formula & space group & case & functional & volume [Å³/atom] \\
\hline
Al₂Pt₃Ni₂Nb & P3m1 & - & DFT (PBEsol) & 14 \\
AlZr₅C₂ & P-6m2 & - & DFT (PBEsol) & 18 \\
HfTl₂MgTe₄ & P4/nbm & - & PET-OMAD-S (machine-learned potential) & 31 \\
AlAg₅NiRu & Pmm2 & - & DFT (PBEsol) & 15 \\
Tl2CdGeS4 & I-42m & - & r2SCAN meta-GGA & 25 \\
Cr₇V & I4/mmm & under 4 GPa pressure & HISS & 11 \\
SnIn₂ZnN₄ & Pm & - & SOGGA11 & 15 \\
Ru₈Ge & I4/mmm & - & DFT (PBEsol) & 14 \\
KSbF6 & Fm-3m & +0.5% uniaxial strain along [001] & DFT (PBEsol) & 23 \\
LaSbS & P4/nmm & - & DFT (PBEsol) & 25 \\
SnCr₂Ag₂S₆ & C2/c & - & r2SCAN meta-GGA & 22 \\
Pt8Zr & I4/mmm & - & r2SCAN meta-GGA & 16 \\